DFT results

With DFT (r2SCAN), we obtain for an O atom (bonded to 3 Ga; 2.45 Å from the defect) at an O vacancy (charge 0; the missing O was bonded to 3 Ga; nearest metals Ga at 1.5 Å, Ga at 1.6 Å, Ga at 2.5 Å, Ga at 3.3 Å and Ga at 3.3 Å) in Ga₂O₃ in the amorphous phase (remark: not checked against measurements; a learned potential made the glass; with the core hole its sign may differ) an initial-state O 1s binding-energy shift (relative to its element's mean in the defect-free film) of 0.34 eV and an initial-state O 1s binding-energy shift (relative to the same atom without the defect) of 0.36 eV.
With DFT (r2SCAN), we obtain for an O atom (bonded to 1 Ga and 3 Zn; 3.16 Å from the defect) at interstitial H (charge -1; as H on metal; nearest metals Zn at 1.6 Å, Zn at 1.8 Å, Zn at 2.8 Å, Zn at 3.2 Å and Ga at 3.3 Å) in a-GaZnO (Ga:Zn = 1:2) (remark: not checked against measurements; a learned potential made the glass; usually not the lowest form at this charge; includes a lasting rearrangement of the glass; without the cell's charged background, about 0.2 eV higher per unit of positive charge; with the core hole its sign may differ) an initial-state O 1s binding-energy shift (relative to its element's mean in the defect-free film) of 0.44 eV and an initial-state O 1s binding-energy shift (relative to the same atom without the defect) of -0.11 eV.
Calculations on an O atom (bonded to 4 Zn; 3.23 Å from the defect) at interstitial H (charge -1; as H on metal; nearest metals Zn at 1.7 Å, In at 2.0 Å, Zn at 2.4 Å, Zn at 3.1 Å and Ga at 3.3 Å) in amorphous In-Ga-Zn-O (In:Ga:Zn = 1:1:4) with DFT (r2SCAN) (remark: not checked against measurements; a learned potential made the glass; usually not the lowest form at this charge; without the cell's charged background, about 0.2 eV higher per unit of positive charge; with the core hole its sign may differ) yield an initial-state O 1s binding-energy shift (relative to its element's mean in the defect-free film) of 0.03 eV and an initial-state O 1s binding-energy shift (relative to the same atom without the defect) of 0.17 eV.
With DFT (r2SCAN), we obtain for an O atom (of a hydroxyl; neighbours Zn at 1.94 Å (which has 4 O), Zn at 2.11 Å (4 O), In at 2.30 Å (6 O); H at 0.975 Å; 0.98 Å from the defect) at interstitial H (charge +1; as a hydroxyl; nearest metals Zn at 2.3 Å, Zn at 2.5 Å, Zn at 2.5 Å, In at 2.6 Å and In at 2.7 Å) in amorphous In-Ga-Zn-O (In:Ga:Zn = 3:1:2) (remark: not checked against measurements; a learned potential made the glass; without the cell's charged background, about 0.2 eV higher per unit of positive charge; with the core hole its sign may differ) an initial-state O 1s binding-energy shift (relative to its element's mean in the defect-free film) of 1.24 eV and an initial-state O 1s binding-energy shift (relative to the same atom without the defect) of 1.16 eV.
Calculations on an O atom (bonded to 1 In, 1 Ga and 2 Zn; 2.29 Å from the defect) at interstitial H (charge -1; as H on metal; nearest metals Ga at 1.6 Å, Zn at 2.1 Å, Ga at 2.6 Å, Zn at 2.7 Å and Ga at 3.1 Å) in amorphous In-Ga-Zn-O (In:Ga:Zn = 1:1:2) with DFT (r2SCAN) (remark: not checked against measurements; a learned potential made the glass; usually not the lowest form at this charge; without the cell's charged background, about 0.2 eV higher per unit of positive charge; with the core hole its sign may differ) yield an initial-state O 1s binding-energy shift (relative to its element's mean in the defect-free film) of -0.24 eV and an initial-state O 1s binding-energy shift (relative to the same atom without the defect) of -0.18 eV.
With DFT (r2SCAN), we obtain for an O atom (bonded to 3 In and 1 Zn; 3.67 Å from the defect) at interstitial H (charge +1; as a hydroxyl; nearest metals In at 2.6 Å, In at 2.7 Å, In at 2.9 Å, In at 3.0 Å and In at 3.2 Å) in a-InZnO (In:Zn = 5:1) (remark: not checked against measurements; a learned potential made the glass; without the cell's charged background, about 0.2 eV higher per unit of positive charge; with the core hole its sign may differ) an initial-state O 1s binding-energy shift (relative to its element's mean in the defect-free film) of 0.25 eV and an initial-state O 1s binding-energy shift (relative to the same atom without the defect) of 0.39 eV.
Calculations on an O atom (bonded to 1 Ga and 2 Zn; 3.56 Å from the defect) at interstitial H (charge -1; as H on metal; nearest metals Zn at 1.6 Å, Zn at 1.8 Å, Zn at 3.3 Å, Ga at 3.4 Å and Ga at 3.7 Å) in amorphous InGaZnO4 of low density (5.24 g/cm³) with DFT (r2SCAN) (remark: not checked against measurements; a learned potential made the glass; usually not the lowest form at this charge; without the cell's charged background, about 0.2 eV higher per unit of positive charge; with the core hole its sign may differ) yield an initial-state O 1s binding-energy shift (relative to its element's mean in the defect-free film) of -0.45 eV and an initial-state O 1s binding-energy shift (relative to the same atom without the defect) of 0.04 eV.
Calculations on an O atom (bonded to 2 In and 2 Zn; 3.35 Å from the defect) at interstitial H (charge -1; as a hydroxyl; nearest metals Zn at 2.5 Å, Zn at 2.5 Å, Zn at 2.6 Å, In at 2.6 Å and In at 2.6 Å) in a-InZnO (In:Zn = 1:1) with DFT (r2SCAN) (remark: not checked against measurements; a learned potential made the glass; metals trap two of the electrons, and in HSE06 such forms are almost never as stable as charge +1; without the cell's charged background, about 0.2 eV higher per unit of positive charge; with the core hole its sign may differ) yield an initial-state O 1s binding-energy shift (relative to its element's mean in the defect-free film) of 0.03 eV and an initial-state O 1s binding-energy shift (relative to the same atom without the defect) of 0.07 eV.